Compound & Symmetry & Functional & Result \\
\hline
orthorhombic cesium lead bromide & #62 & r2SCAN+rVV10 & elastic constant (C44) 9.6 GPa; elastic constant (C55) 8.4 GPa; elastic constant (C66) 12.7 GPa \\
AcNpO5 & Immm & DFT-r2SCAN & electrons per atom (filled shells, Ac 6d) 0.9; band centre from the valence band top (filled shells, Ac 6d) -2.60 eV; electrons per atom (filled shells, Ac 5f) 0.4; band centre from the valence band top (filled shells, Ac 5f) -1.99 eV; electrons per atom (filled shells, Np 6d) 1.7; band centre from the valence band top (filled shells, Np 6d) -3.33 eV \\
Sr4Cu3Mn2O4Se4 & C222 & DFT-HSE06 & calculated band gap 0.00 eV \\
tetragonal Rb4OBr2 & #139 & r2SCAN+rVV10 & hole mass (in the ab plane) 0.94 m_e \\
tetragonal RhPt2Au & #123 & DFT-r2SCAN & interband ε2 (3 eV) 12; interband ε2 (5 eV) 4.7 \\
trigonal Zr4In2CN & #164 & DFT-r2SCAN & interband ε2 (0.5 eV) 27; interband ε2 (0.75 eV) 29; interband ε2 (1 eV) 33; interband ε2 (1.25 eV) 27; interband ε2 (1.5 eV) 22; interband ε2 (2 eV) 20 \\
Ba3OSeS & P21/m & r2SCAN+rVV10 & volume 33.7 Å³/atom \\
trigonal bismuth manganese oxynitrate & #149 & DFT-HSE06 & calculated band gap 2.37 eV \\
rhombohedral Y8As3NSe4 & #166 & DFT-r2SCAN & states at the Fermi level per eV per atom of its element (Y 4d) 0.58; states at the Fermi level per eV per atom of its element (As 4s) 0.004; states at the Fermi level per eV per atom of its element (As 4p) 0.073; states at the Fermi level per eV per atom of its element (N 2p) 0.047; states at the Fermi level per eV per atom of its element (Se 4p) 0.074 \\
monoclinic LaY4As5 & #12 & r2SCAN+rVV10 & reflectance (450 nm) 35 %; reflectance (550 nm) 34 %; reflectance (633 nm) 36 %; reflectance (650 nm) 37 % \\
tetragonal MgCu5Ga2 & #123 & DFT-r2SCAN & permittivity at 633 nm (ε1) -2.2; permittivity at 633 nm (ε2) 4.4 \\
monoclinic strontium germanate & #14 & DFT-r2SCAN & electrons per atom (filled shells, Ge 4s) 0.6; band centre from the valence band top (filled shells, Ge 4s) -6.37 eV; electrons per atom (filled shells, Ge 4p) 1.0; band centre from the valence band top (filled shells, Ge 4p) -3.27 eV; electrons per atom (filled shells, O 2p) 5.1; band centre from the valence band top (filled shells, O 2p) -1.68 eV \\
TaBe3 & R-3m & DFT-r2SCAN & plasma frequency 3.57 eV; rms Fermi velocity 4.62 ×10⁵ m/s; resistivity times mean free path 18.8 ×10⁻¹⁶ Ω m²; lowest plasma frequency 3.21 eV; highest plasma frequency 3.74 eV; resistivity times mean free path along best axis 17.5 ×10⁻¹⁶ Ω m² \\
hexagonal CeCuPb & #194 & DFT-r2SCAN & field gradient Vzz (Cu) 5.09 ×10²¹ V/m²; field gradient's asymmetry (Cu) 0.00; quadrupole coupling size (Cu) 27.1 MHz; highest NQR line (Cu) 13.5 MHz \\
orthorhombic ZrNbO4F & #17 & DFT-HSE06 & calculated band gap 4.71 eV \\
rhombohedral Tb4ZrAl15 & #166 & DFT-r2SCAN & reflectance (450 nm) 58 %; reflectance (550 nm) 57 %; reflectance (633 nm) 56 %; reflectance (650 nm) 56 % \\